Computed values

With r2SCAN, we obtain for a Ga atom (bonded to 4 O; 3.35 Å from the defect) at an O vacancy holding one H (charge -1; as H on metal; the missing O was bonded to 1 Ga and 3 Zn; nearest metals Ga at 1.8 Å, Zn at 2.1 Å, Zn at 2.2 Å, Zn at 2.8 Å and Zn at 3.2 Å) in amorphous Ga-Zn oxide (Ga:Zn = 1:2) (remark: not checked against measurements; a learned potential made the glass; metals trap two of the electrons, and in HSE06 such forms are almost never as stable as charge +1; without the cell's charged background, about 0.2 eV higher per unit of positive charge; with the core hole its sign may differ) an initial-state ΔBE(Ga 1s) vs. the Ga mean in the defect-free film of 0.15 eV and an initial-state ΔBE(Ga 1s) vs. the same atom without the defect of 0.35 eV.
Calculations on OH adsorbed on hydroxylated α-Al2O3(1-102), with 4.1 terminal OH and 4.1 bridging OH per nm² (undissociated, 0.82 molecules/nm²) with rev-vdW-DF2//r2SCAN+rVV10 (remark: not checked against measurements; a bond of the surface opens) yield an adsorption energy, negative when adsorption is favourable of -2.09 eV.
With rev-vdW-DF2 on r2SCAN+rVV10 geometries, we obtain for the reaction In-O + H2 → In-H + H-O of one molecule with one In-O bond in amorphous In2O3 (lowest found in a search over such bonds) (remark: the same calculation in r2SCAN+rVV10 missed its lab check on reaction energies; a learned potential made the glass; the search is unsure in glasses with a metal; reducing the cations instead may be far more favourable; the attacked bond doesn't fully break) a reaction energy relative to the gas-phase molecule and the pristine glass (negative = exothermic) of -0.34 eV.
Calculations on perovskite-phase BaZrO3 with 1 barium substituted for zirconium and 1 oxygen vacancy for every 8 formula units (most favorable arrangement found, cell and ions relaxed, space group P1, referred to pseudo-cubic axes a ≤ b ≤ c) with PBEsol on r2SCAN+rVV10 geometries (remark: not checked against measurements) yield an average Born effective charge of Ba along the a axis of 2.72 e, a bb component of the Born effective charge tensor averaged over Ba sites of 2.83 e, a mean cc component of the Born effective charge tensor of Ba of 2.83 e, an average Born effective charge of Zr along the a axis of 5.57 e, a bb component of the Born effective charge tensor averaged over Zr sites of 5.76 e and a mean cc component of the Born effective charge tensor of Zr of 5.76 e.
Calculations on the reaction Ru(EtCp)(dmpd)(g) + 10 O3(g) → Ru(s) + 14 CO2(g) + 8 H2(g) + 2 H2O(g) (dmpd: 2,4-dimethylpentadienyl) with optB88-vdW//rev-vdW-DF2 (remark: this method missed its lab check, putting depositions too far uphill) yield a reaction energy (electronic) of -73.07 eV, a ΔG_rxn (200 °C, each gas at 1 bar) of -82.05 eV, a ΔG_rxn (300 °C, each gas at 1 bar) of -83.71 eV and a ΔG_rxn (400 °C, each gas at 1 bar) of -85.37 eV.
With r2SCAN on PBEsol geometries, we obtain for Hf randomly substituted for Mo in Mo (molybdenum) (Im-3m) (N_defects/N_sites = 12.0/100) a Fermi-level DOS per atom of 0.49 states/(eV atom).
Calculations on the aqueous cleavage of the Si-C bond of SiF3-CH2Cl (a cluster model of a low-k film, as made or after a plasma) by water (extra explicit H2O: 3, medium: pure water, mechanism: associative) with PBE0-D3(BJ)/SMD//B3LYP-D4 (remark: this method missed its lab check) yield a Gibbs free energy of the first intermediate (adduct) relative to the separated reactants at 25 °C of 13.7 kJ mol⁻¹, a Gibbs free energy of the second intermediate (adduct) relative to the separated reactants at 25 °C of 14.0 kJ mol⁻¹, a TS3 ΔG relative to infinitely separated reactants, Si-C cleavage and H transfer, 25 °C of 134.6 kJ mol⁻¹ and a G(product complex) − G(separated reactants) at 25 °C of -80.2 kJ mol⁻¹.
Calculations on those unreacted O-H bonds that were held in place (5 per cell) around the step O-H* + O-HfCl3* → (O)2HfCl2* + HCl (earlier: HfCl4 binds at O-H and loses Cl as HCl) on hydroxylated hexagonal La2O3(0001) surface with 10.0 OH/nm² (computational cell 1.2 nm² in area) with finite-field PBEsol (remark: not checked against measurements; one of several forms of this termination; the product may have lower forms; each bond is taken as a local mode) yield a total integrated IR intensity of their stretching bands after the step (out-of-plane polarization) of 87 km/mol.
With r2SCAN, we obtain for TaAl3 (tantalum trialuminide) (I4/mmm) (tI8 D0₂₂, shear loading on (110) toward [1-11], all other stresses relaxed) (remark: past the first instability in r2SCAN) a strain energy at 21% shear strain of 186.9 meV atom⁻¹ and a strain energy at 24.5% shear strain of 236.2 meV atom⁻¹.
Calculations on an O atom (bonded to 3 Ga; 3.71 Å from the defect) at an O vacancy (charge 0; the missing O was bonded to 3 Ga; nearest metals Ga at 1.4 Å, Ga at 1.7 Å, Ga at 2.5 Å, Ga at 3.3 Å and Ga at 3.4 Å) in Ga2O3 in the amorphous state with LAK on r2SCAN geometries (remark: such values missed their lab check; a learned potential made the glass) yield an electric quadrupole coupling constant C_Q of the O-17 nucleus of 5.20 MHz.
Calculations on a Fe atom occupying a Ti lattice site (Fe_Ti) in rutile titania (P4_2/mnm) (spin state with total moment 4 μB for defect charge +2 and 3 μB for defect charge +1) with DD-r2SCAN (remark: one charge is never the lowest (negative U); the spin is unsure; depends on the cell's size; from an extrapolated curve; such barriers missed their lab check, and real ones can be far lower) yield a non-radiative electron-capture barrier by Marcus theory, starting from charge state +2 of 1.22 eV.
Calculations on P on Si's site next to P on Si's site in alpha-quartz SiO2 (P3221) (net spin 1 μB at charge -1 and 0 μB at charge -2, in a metastable form at charge -1) with HISS (remark: one charge is never the lowest (negative U); this method missed its lab check) yield a trap level E_t − E_v (-/2-) of 6.38 eV and a trap depth E_c − E_t (-/2-) of 2.59 eV.
Calculations on an interstitial Ga atom (Ga_i) in NbC (niobium(IV) carbide) (Fm-3m) with RPBE on r2SCAN geometries (remark: not checked against measurements; the ideal crystal is unstable in this method; it pushes an atom of C off its site) yield a dissolution energy of Ga, referenced to bulk Ga of 7.32 eV.
Calculations on O_i near the Al2O3/GaN(0001) interface (0.0 Å into the GaN from interface 2, the N face, (000-1), of GaN against Al2O3, bonded to 3 Ga at charge +2, bonded to 3 Al at charge -2, Fermi level at the VBM of GaN, against O2 molecules) with r2SCAN (remark: one site in one model; includes a wider rearrangement of the stack; the defect moves or rebonds away from this site; its depth differs with its charge; not checked against measurements) yield a defect formation energy in charge state +2 of -0.98 eV and a defect formation energy in charge state +1 of 0.24 eV.
With ωB97X-D3(BJ), we obtain for the product complex of the gas-phase protolysis TaCp(CO)4 + PH3 → Ta(PH2)(CO)4 + CpH (singlet state) an entropy relative to the separated reactants at 298 K and 1 bar of -158.9 J/(mol K), a C–P distance for the extra bond between the two reactants of 2.84 Å, a Mayer bond order of the additional C–P bond between the two reactants of 0.14 and an overall charge on the first reactant's atoms by Hirshfeld (stockholder) partitioning of 0.12 e.
With rev-vdW-DF2, we obtain for the reaction Co(EtCp)2* → Co(EtCp)* + (EtCp)* on Co(0001) (remark: this method missed its lab check; the path may rise further; only an estimate, as no saddle converged) a transition-state energy relative to the adsorbed reactant of 1.41 eV and an E_TS − E(gas-phase reactant) of -0.42 eV.